gaseous LuF3 by PBE0-D3(BJ) => d(Lu-F), centre to ligand 1.965 Å, partial charge on the central Lu from IAO population analysis 1.72 e, QTAIM charge on the central Lu 2.32 e